Within vdW-DF-cx, GeSeS in P21/c, #14 is found to have a volume of 25.4 Å³ per atom.
Within r2SCAN, MgSi in P21/m, #11 is found to have a volume of 18.9 Å³ per atom.